Calculated properties

formula, space group, case, theory, remark, result
V2AlC, P63/mmc, Be migration by the interstitial mechanism, DFT (r2SCAN), -, Be magnetic moment at the saddle point 0 Bohr magnetons; transition-state relaxation volume 9.1 Å³; minimum Be-Al distance at the transition state 2.08 Å; minimum Be-V distance at the transition state 2.38 Å
hexagonal Ti (titanium), P6₃/mmc, substitutional Be on the Ti site at the maximum of the generalized stacking fault energy (GSFE) curve for 1/3[1̄21̄0] slip on the (101̄0) plane, DFT (r2SCAN), this method probably overstates the magnetism, μ(Be) at the nearest site to the fault plane 0.00 Bohr magnetons; μ(Be) far from the fault 0.00 Bohr magnetons